Computed values

r2SCAN-D4 run on Rh2(difluoroterephthalate)(fumarate)(pyrazine) finished: −ΔE_ads(CF4) = 24.5 kJ mol⁻¹, −ΔE_ads(NF3) = 21.9 kJ mol⁻¹, mass density = 1.05 g cm⁻³, limiting pore diameter = 5.3 Å
r2SCAN-D4 run on Zn2(acetylenedicarboxylate)(fumarate)(dabco) finished: −ΔE_ads(CF4) = 23.2 kJ mol⁻¹, −ΔE_ads(NF3) = 20.5 kJ mol⁻¹, largest included sphere D_i = 6.65 Å, limiting pore diameter = 5.4 Å